DFT results

* Sn2Pb3SeTe4 in No. 160: rVV10 E_f -0.39 eV atom⁻¹
* GaAl5SbAs5 in No. 156, biaxially strained by -3% in the (0001) plane: GGA-PBEsol V/N 22.7 Å³/atom